Calculated properties

crystal, space group, system, functional, remark, result, experimental value
the reaction Ru(Me-amd)2(CO)2(g) → Ru(s) + 2 C2H4(g) + 4 HCN(g) + 2 CO(g) + 3 H2(g), -, "Me-amd: N,N'-dimethylacetamidinate", rev-vdW-DF2, "this method missed its lab check, putting depositions too far uphill", electronic reaction energy 9.91 eV; reaction free energy with each gas at 1 bar (200 °C) 1.81 eV; reaction free energy with each gas at 1 bar (300 °C) 0.38 eV; reaction free energy with each gas at 1 bar (400 °C) -1.04 eV, -
"e + GeCl → Ge+ + Cl- + e (ion-pair production, gas phase)", -, -, r²SCAN-D4//ωB97X-D3(BJ), not checked against measurements, thermochemical threshold energy at 0 K 8.55 eV, -
diamond cubic Si, Fd-3m, "Ge on Si's site next to interstitial N, charge 0, Cs symmetry, local vibrational mode: the highest of 3 found about its light atoms", HSE06 at r²SCAN's lattice, further local modes may be missing, "harmonic wavenumber (64-site cell, one k-point) 907 cm-1", -
zinc-blende gallium arsenide, -, "substitutional magnesium impurity at the gallium site, defects of charge -1 at 1 × 10²⁰ cm⁻³, no scattering by free electrons or holes", r²SCAN + T-matrix and Boltzmann transport, this method missed its lab check on dopants that give free carriers, lattice thermal conductivity at 300 K (with only the defect's mass change) 37.0 W/(m K), -
bare TiN(100) slab, -, "reaction [C2H3O2]* + Mo(C6H6)2 → [C2H3O2]Mo(C6H6)* + C6H6 at a full inhibitor layer of acetic acid (bound by AcOH → C2H3O2* + ½ H2; 5.6 per nm²), in-plane cell area 1.78 nm², pressure of the gas 10 Pa", transition-state theory on r²SCAN+rVV10, "not checked against measurements; a structure isn't fully relaxed; from a constrained structure, not a true saddle; with estimated vibrations", log10 of the reaction probability per collision (250 °C) -34.1, -
O vacancy near the interface in HfO₂/SiO₂/Si(001), -, "0.1 Å into the amorphous SiO2 from interface 2, the first interface of SiO2 with HfO2, at a site bonded to 2 Hf + 1 Si", HSE06, one site in one model; shallow levels aren't counted, stable charge with the Fermi level at the VBM of Si 2 e; stable charge with the Fermi level at the CBM of Si 0.00 e, -
perovskite SrTiO3 with 7 Zr for Ti in 8 formula units, -, "one quasi-random cell, stress-free, space group P-1, pseudocubic axes a ≤ b ≤ c, single domain at 0 K and fixed strain", PBEsol, the same calculation in r2SCAN+rVV10 missed its lab check; omits the quantum motion that keeps real SrTiO3 non-polar, mean static permittivity 81.8; static permittivity along a 79.4; static permittivity along b 94.4; static permittivity along c 71.7, -
interstitial carbon just below the tungsten (110) surface, -, "C in its lowest-energy position at 2.15–4.3 Å depth, 1.8 atoms nm⁻²", RPBE on rescaled rev-vdW-DF2 geometries, the same calculation in rev-vdW-DF2 missed its lab check on pure metals, "absorption energy (C taken from gaseous CH4 minus 2 H2, negative if exothermic) 3.22 eV; energy relative to C on the surface 2.07 eV", -
"SnO₂(110) (rutile, P4_2/mnm, clean surface)", -, "etch step CH3Cl(g) → CH3 (on 1 O) + Cl (on 1 Sn) (CH3Cl breaking its C-Cl bond), supercell cross-section 1.29 nm²", rev-vdW-DF2//r²SCAN+rVV10, not checked against measurements; sensitive to the slab's thickness, activation barrier (from the adsorbed state) 1.07 eV; transition-state energy (relative to the separated reactants) 0.23 eV; reverse barrier 2.10 eV, -
reaction Ta(N(CH3)2)N* → TaN* + N(CH3)2* on N-terminated ε-TaN(10-11), -, -, RPBE//rev-vdW-DF2, -, activation barrier from the adsorbed reactant 0.99 eV, -
H2 adsorbed on Co(0001), -, -, detailed balance with unit sticking on rev-vdW-DF2, this method missed its lab check on binding energies, log10 of the desorption rate constant in s⁻¹ (200 °C) 11.6; log10 of the desorption rate constant in s⁻¹ (300 °C) 12.1; log10 of the desorption rate constant in s⁻¹ (400 °C) 12.3, -
surface reaction SiH₂I* → SiH₂* + I* on the Si-terminated IrSi(011) surface (axes b < a < c), -, -, harmonic transition-state theory on r²SCAN+rVV10//rev-vdW-DF2, the same calculation in rev-vdW-DF2 missed its lab check on barriers, "log10 of the forward rate constant in s⁻¹ (200 °C) 11.3; log10 of the forward rate constant in s⁻¹ (300 °C) 11.5; log10 of the forward rate constant in s⁻¹ (400 °C) 11.7; log10 of the backward rate constant in s⁻¹ (300 °C, per site at unit coverages) 9.4", -
a-In–Ga–Zn–O with cation ratio In:Ga:Zn = 2:2:1, -, "O atom (bonded to 2 In and 1 Ga; 3.06 Å from the defect) at interstitial H (charge -1; as a hydroxyl; nearest metals Ga at 2.5 Å, In at 2.7 Å, Ga at 3.2 Å, In at 3.2 Å and Ga at 3.5 Å)", r2SCAN, "such values missed their lab check; a learned potential made the glass; it may ionize in a larger cell; metals trap two of the electrons, and in HSE06 such forms are almost never as stable as charge +1; includes a lasting rearrangement of the glass", quadrupole coupling C_Q of ¹⁷O 5.08 MHz; field-gradient asymmetry η 0.79, -
Rh(110) with one top-layer Rh atom replaced by C, -, C displaced from the lattice site after relaxation, rev-vdW-DF2, -, height of C above the clean surface's top atoms -1.03 Å; displacement of C from the lattice site 1.67 Å; distance from C to the nearest Rh 1.93 Å; Bader charge of C -0.46 e; largest displacement of a host atom 0.21 Å, -
amorphous In2O3, -, "In atom (bonded to 6 O; 2.70 Å from the defect) at interstitial H (charge +1; as a hydroxyl; nearest metals In at 2.5 Å, In at 2.5 Å, In at 2.6 Å, In at 2.7 Å and In at 2.8 Å)", HSE06 on r²SCAN geometries, "such values missed their lab check, which had only other elements; a learned potential made the glass", quadrupole coupling C_Q of ¹¹⁵In 221 MHz, -
decomposition of surface-bound CH₃NC to surface-bound CH₂NC and hydrogen adatom on Ir(111), -, -, harmonic transition-state theory on r²SCAN+rVV10//rev-vdW-DF2, the same calculation in rev-vdW-DF2 missed its lab check on barriers, "log10 of the forward rate constant in s⁻¹ (200 °C) 4.7; log10 of the forward rate constant in s⁻¹ (300 °C) 5.7; log10 of the forward rate constant in s⁻¹ (400 °C) 6.4; log10 of the backward rate constant in s⁻¹ (300 °C, per site at unit coverages) 7.0", -
the gas-phase dissociative ionization e⁻ + La(OH) → La⁺ + OH + 2 e⁻, -, -, ωB97M-V//ωB97X-D3(BJ), not checked against measurements; an atom's spin-orbit lowering may be too small, thermochemical threshold energy at 0 K 10.89 eV, -
glassy Ga₂O₃, -, "O atom (neighbours Ga at 1.87 Å (which has 4 O), Ga at 1.89 Å (4 O), Ga at 1.90 Å (5 O); 2.65 Å from the defect) at an O vacancy (charge 0; the missing O was bonded to 3 Ga; nearest metals Ga at 1.5 Å, Ga at 1.6 Å, Ga at 2.5 Å, Ga at 3.3 Å and Ga at 3.3 Å)", r2SCAN, not checked against measurements; a learned potential made the glass; with the core hole its sign may differ, initial-state O 1s binding-energy shift (relative to its element's mean in the defect-free film) 0.59 eV; initial-state O 1s binding-energy shift (relative to the same atom without the defect) 0.49 eV, -
*SiI₂OH → *SiI₂ + *OH on the Si-terminated (112) facet of tetragonal-phase MoSi₂, -, -, harmonic transition-state theory on RPBE//rev-vdW-DF2, the saddle is mainly another motion than the bond's breaking, log10 of the forward rate constant in s⁻¹ (200 °C) 10.2; log10 of the forward rate constant in s⁻¹ (300 °C) 10.6; log10 of the forward rate constant in s⁻¹ (400 °C) 10.8, -
copper (Cu), "Fm3̄m, no. 225", -, rev-vdW-DF2, -, cohesive energy 3.60 eV/atom, cohesive energy = 3.51 eV per atom (0 K)
wurtzite GaN co-doped with Sr (12.5% of cation sites) and Sn (12.5% of cation sites), -, "no applied stress, one SQS realization with cell contents Ga₃₆Sr₆Sn₆N₄₈, uniformly poled (one domain)", r²SCAN+rVV10, "not checked against measurements; the gap is narrow, which makes responses unsure", "piezoelectric constant e33 0.78 C/m²; piezoelectric constant e31 -0.43 C/m²; piezoelectric constant e15 -0.33 C/m²; piezoelectric constant e31,f of a clamped film -0.70 C/m²", -
aqueous cleavage of the Si-O bond of Si(CH3)3-OSi(OH)3 (a cluster model of a silylated oxide or low-k film) by acid hydrolysis with H3O⁺, -, "adduct-free direct pathway, 1 M etchant, 3 added explicit waters", ωB97M-V/SMD//B3LYP-D4, "this method missed its lab check; probably too high, as the hydronium must stay beside the bond", gas-phase electronic part of the Gibbs energy barrier at 25 °C -25.9 kJ/mol; continuum solvation part of the Gibbs energy barrier at 25 °C 56.0 kJ/mol; zero-point part of the Gibbs energy barrier at 25 °C 8.5 kJ/mol; thermal enthalpy part of the Gibbs energy barrier at 25 °C -1.2 kJ/mol; entropic (-TΔS) part of the Gibbs energy barrier at 25 °C 56.0 kJ/mol, -
silver (Ag), "Fm3̄m, no. 225", "shear plane (111), shear direction [112̄], remaining stresses zero", r2SCAN, -, volume change (at 17.5% shear strain) 0.5 %; volume change (at 21% shear strain) 0.6 %, -
dissociative electron attachment to gas-phase SnH₂(OH) forming OH⁻ and SnH₂, -, -, PBE0-D3(BJ)//ωB97X-D3(BJ), not checked against measurements, thermochemical threshold energy at 0 K 1.14 eV, -